Calculated properties

r²SCAN predicts that F6Fr2InNa(110) surface (Fm-3m, no. 225) (6.4 Å slab) has a surface energy γ of 0.37 J/m^2.
rVV10+SOC gives Mg2Tl(10-10) surface (P-62m, no. 189) (21.1 Å slab) an E_vac − EF of 3.93 eV.
HSE06 gives As3GaIn3P (P1, no. 1) a computed widest DOS gap near the Fermi level EF of 0.661 eV and a computed energy of the lowest unoccupied state relative to the highest occupied state of 0.661 eV.
r²SCAN predicts that manganese substituting for silver in AgO2Sr (P4/mmm, no. 123) (on 1 of 8 sublattice sites) has a substitution energy E_sub of -4.03 eV.
PBEsol predicts that the (100) surface of RbAgHgTe2 (C2/m) (13.7 Å film) has a valence band maximum below the vacuum level of 3.95 eV.
PBEsol predicts that Re substituting for Si in SiC2N4 (Pn-3m) (1 in 8) has a length of lattice vector a of 6.723 angstrom, an average distance from the impurity site to the 4 nearest atoms of 1.871 angstrom and a relative change in volume per atom of 2.481 %.
r²SCAN predicts that a neutral tellurium self-interstitial in HgPbTe4Zn2 (Pmm2, no. 25) (32-atom supercell, elemental reference states) (remark: doubtful: a reported test of magnetic order or of stability may not show what is said of it) has a ΔEf of 0.68 eV.
HSE06 predicts that a neutral C vacancy in Zr3VC2 (P63/mmc) (36-atom cell) (remark: not the ground state; doubtful: the cells may differ in a second way, such as a distortion that only some of them made, so their differences needn't come from the stated change) has a N(E) within ~0.4 eV of EF of 0.440 states/eV per atom, a spin polarization P close to the Fermi level of -23.41 %, a total magnetization of the cell of 10.89 μ_B and a maximum site-projected spin moment of 2.142 μ_B.
LDA predicts that antimony substituting for tin (site 1 of 3) in Pb4S5Se2Sn3 (Cm, no. 8) (on 1 of 9 sublattice sites) has a substitution energy E_sub of 0.95 eV.
PBEsol gives Au2CuSn4 (P-1, no. 2) a volume per atom of 22.0 Å³ per atom.
PBEsol gives Cs2SO3 (P-3m1) a volume per atom of 23.0 Å³ per atom.
r²SCAN gives a neutral gold self-interstitial in AgAu2Te4 (C2/c, no. 15) (28-atom supercell, elemental reference states) a ΔEf of 0.13 eV.
HSEsol predicts that the (001) surface of TiGa2 (I41/amd) (18.1 Å film) has a N(E) within ~0.2 eV of EF of 0.280 states/eV per atom.
optPBE-vdW predicts that Al5Cu3IrRu (Cm, no. 8) (remark: doubtful: it includes the strain energy of another functional's geometry) has an E_mix (ref. Ir2Cu3Al5 and Ru2Cu3Al5, both C2/m) of 2.810 meV/atom.
HSEsol predicts that FeNiPt2 (P4/mmm, no. 123) has a N(E) within ~0.4 eV of EF of 0.317 states/eV per atom, a spin polarization P close to the Fermi level of -43.70 % and a maximum site-projected spin moment of 3.728 μ_B.
PBEsol gives Cl5Fr2OTa(100) surface (I4mm, no. 107) (3.5 Å slab) a valence band maximum below the vacuum level of 6.45 eV.